First-principles data

r2SCAN ΔSCF on r2SCAN+rVV10 geometries predicts that a C atom (in a molecule with no bond to the surface; bonded to H and 2 C; one of 5 alike) of intact adsorbed PhSH on am-SiO2 with a surface concentration of 4.1 Si-CH3 moieties per nm² (areal coverage of 0.69 per square nanometer) (remark: its lab check passed, but had no case like this; one small patch, and a learned potential made the glass) has a BE(C 1s) relative to E_vac of the surface prior to adsorption (single-line experimental calibration) of 289.15 eV.